DFT results

At the PBE level, HfTi3O8 [Cm] (-0.5% biaxial strain in the (100) plane) shows a strain energy of 0.598 meV/atom and an average in-plane stress (tensile positive) of -1.294 GPa. At the PET-OMAD-S (machine-learned potential) level, Sn5Si7 [P3m1] ((10-10) in-plane biaxial strain of +1.6%) shows a strain energy of 4.442 meV/atom and an average in-plane stress (tensile positive) of 1.725 GPa. According to PET-OMat-S (machine-learned potential), PtPdTe2 [Pmmm] (ε = +3% along [001], all other strain components zero) has a strain energy of 11.14 meV/atom and a stress along the uniaxial loading direction (positive for tension) of 4.154 GPa. At the RPBE level, Ta2O5 (tantalum pentoxide) [Cmmm] (+1.5% uniaxial strain parallel to [001]) shows a strain energy of 6.186 meV/atom and a stress along the uniaxial loading direction (positive for tension) of 9.279 GPa.